Calculated properties

compound & system & theory & remark & energy of the initial state relative to the neutral dangling bond alone, H2 in the gas and an electron at the conduction edge of Si [eV] \\
\hline
dangling bond on a Si atom back-bonded to two Si atoms and one O atom near the HfO2/SiO2/Si(001) interface (model 2) & 0.5 Å into the Si from interface 1, the upper (001) face of Si against SiO2, total charge -1, reaction: Si-H + H in a bond of the channel → bare Si + H2 & r2SCAN & one path at one site in one model; the bonds that change differ from those named; an end point may not be fully relaxed; the reactants have a lower arrangement; the same calculation in HSE06 missed its lab check & -0.05 \\